Compound & Symmetry & System & Functional & Calculated band gap [eV] & experiment \\
\hline
rocksalt TiC & Fm$\bar{3}$m & uniaxially strained by -1.5% along [001] & HSE03 & 0.0 & - \\
ordered ZnIn$_{0.5}$Ga$_{1.5}$O$_4$ & R$\bar{3}$m & - & evGW0@r2SCAN & 4.2 & - \\
In2Ga3PAs4 & R3m & - & optB88-vdW & 0.0 & - \\
Al2 B1 Nd1 Os2 & P4/mmm & - & HSE06 & 0.0 & - \\
Cs1 F2 H1 & R$\bar{3}$m & - & SCAN+rVV10 & 6.7 & - \\
Al3 C2 N1 Ti6 & Cm & +2.4% equibiaxial strain in (010) & OFR2 & 0.0 & - \\
In4Ga2P3As3 & P3m1 & at 1 GPa & evGW0@r2SCAN & 0.9 & - \\
Al3 Nb2 & P4/m & in the unit cell of Zr$_2$Al$_3$ & LDA & 0.0 & - \\
Ga1 Li1 Se2 & P$\bar{4}$m2 & - & HSE06 & 2.4 & Ga1 Li1 Se2 (Pna21): band gap 3.65 eV (single crystal, 298 K) \\
ordered Na$_{0.5}$K$_{0.5}$TlBr$_2$ & Cmmm & - & AM05 & 2.3 & - \\
ScHfSnN & P-6m2 & - & HSE06 & 0.0 & - \\
Ba2Ga3Si & P6/mmm & -1% biaxial strain in the (11-20) plane & PBEsol & 0.0 & - \\
Ag1 Ca1 Ge2 Si1 & I4mm & - & MS0 & 0.0 & - \\
Au2 Ba4 O1 S7 Sr1 & Cm & +3% equibiaxial strain in (100) & HSE06 & 1.1 & - \\
Cd2 Ga1 Li1 S4 & I$\bar{4}$2m & -3% equibiaxial strain in (001) & LDA & 1.8 & - \\
Te1 Zr1 & P4/nmm & - & HSE06+D3(BJ) & 0.0 & - \\